{"formula": "B-tantalum pentoxide", "case": "substitutional hydrogen impurity at the oxygen site (HO), Wyckoff position 8f (0.11, 0.45, 0.97)", "xc": "HSE06", "remark": "further charges may be stable", "emission width at 300 K (hole capture at charge 0) [eV]": 0.65}
{"formula": "beta-silicon carbide", "case": "substitutional copper impurity at the carbon site (CuC)", "xc": "r2SCAN with HSE06 band edges", "remark": "further charges may be stable", "unpaired electrons (charge +3)": 0.00, "unpaired electrons (charge +2)": 1}